Computed values

Ga2MgTe4 in No. 82 / r2SCAN with spin-orbit coupling / coefficient of the k-linear term in the conduction-band-edge spin splitting calculated with r2SCAN 0.08 eV Å / relative weight of the Rashba component in the r2SCAN conduction-band-edge spin texture 0.00 % / single-axis share of the spin texture at the conduction band minimum in r²SCAN 50 % / overall proportion of CBM spin polarization along one axis from r2SCAN 50 % / valley splitting energy at the top of the valence band with the r2SCAN meta-GGA 0.000 meV